Simulation summary

We ran r2SCAN+rVV10 on the reaction [C5H7O2]* + HfCl4 → Cl* + [C5H7O2]HfCl3 at a full inhibitor layer of acetylacetone (enol) (bound by Hacac + NH2* → C5H7O2* + NH3; 3.4 per nm²), less one molecule per cell, on amorphous Si3N4 with 4.3 NH2 and 4.3 NH per nm² (1.16 nm² cell) (remark: an unconfirmed saddle; one patch of a glass that a learned potential made; the slab has a lower form) and found that its reacting Hf-O distance at the transition state is 2.19 Å, its reacting Cl-Si distance at the transition state is 2.62 Å, its reacting Hf-Cl distance at the transition state is 2.54 Å and its reacting O-Si distance at the transition state is 2.20 Å.

We ran r2SCAN+rVV10 on the reaction [CHO2]* + HfCl4 → Cl* + [CHO2]HfCl3 at a full inhibitor layer of HCOOH (bound by HCOOH + OH* → CHO2* + H2O; 4.1 per nm²), less one molecule per cell, on a-SiO₂ with a surface OH coverage of 4.1 per nm² (1.45 nm² cell) (remark: an unconfirmed saddle; one patch of a glass that a learned potential made; the slab has a lower form) and found that its reacting Hf-O distance at the transition state is 2.43 Å, its reacting Cl-Si distance at the transition state is 2.54 Å, its reacting Hf-Cl distance at the transition state is 2.53 Å and its reacting O-Si distance at the transition state is 1.76 Å.

When the reaction HfCl4 → HfCl3* + Cl* at a full inhibitor layer of hexanethiol (bound by HexSH + OH* → C6H13S* + H2O; 4.2 per nm²), less one molecule per cell, on amorphous HfO2 with 6.7 OH per nm² (1.19 nm² cell) is calculated with r2SCAN+rVV10 (remark: an unconfirmed saddle; one patch of a glass that a learned potential made), the reacting Hf-O distance at the transition state is 2.42 Å, the reacting Cl-Hf distance at the transition state (shorter of two) is 2.67 Å and the reacting Cl-Hf distance at the transition state (longer of two) is 2.99 Å.

When the reaction [C5H9O2]* + HfCl4 → Cl* + [C5H9O2]HfCl3* at a full inhibitor layer of pivalic acid (bound by tBuCOOH → C5H9O2* + ½ H2; 3.8 per nm²) on pristine Ru(0001) (1.57 nm² cell) is calculated with r2SCAN+rVV10, the reacting Hf-O distance at the transition state is 1.98 Å, the reacting Hf-Cl distance at the transition state is 3.00 Å and the reacting Cl-Ru distance at the transition state is 2.71 Å.

When the reaction [CH3O3S]* + HfCl4 → Cl* + [CH3O3S]HfCl3* at a full inhibitor layer of methanesulfonic acid (bound by MeSO3H → CH3SO3* + ½ H2; 5.4 per nm²) on pristine Cu(111) (1.48 nm² cell) is calculated with r2SCAN+rVV10 (remark: the reference layer relaxed to a lower form), the reacting Hf-O distance at the transition state is 3.44 Å, the reacting Hf-Cl distance at the transition state is 2.37 Å and the reacting Cl-Cu distance at the transition state is 3.35 Å.